Calculated properties

PET-OMAD-S (machine-learned potential) run on GaB2P3 (P3m1), neutral P vacancy (site 5 of 6), 48-atom cell, from the pure elements finished: E_f = 3.06 eV
DD-RSH-CAM run on Cd7S5Se2 (I-4m2), neutral Se self-interstitial (Se_i), periodic cell with 28 atoms finished: theoretical maximum bandgap in the neighbourhood of the Fermi energy = 1.979 eV, theoretical highest occupied to lowest unoccupied eigenvalue gap = 1.979 eV
HSE06+D3(BJ) run on Pt2S3 (R-3m), neutral vacant S site (Va_S) (site 2 of 3), periodic cell with 30 atoms finished: density of states N(E) averaged over approximately EF ± 0.4 eV = 0.218 states/eV per atom
PET-OMat-S (machine-learned potential) run on GePtSb (P21/c) finished: bulk elastic modulus = 107 GPa